DD-RSH-CAM predicts that molybdenum in an interstitial position in tetragonal AlGaSb2 (P-4m2) (chemically ordered alloy) has a Mo–Ga nearest-neighbour bond length for charge +2 of 2.71 angstrom, a Mo–Al nearest-neighbour bond length for charge +1 of 2.69 angstrom and a Mo–Ga nearest-neighbour bond length for charge 0 of 2.63 angstrom.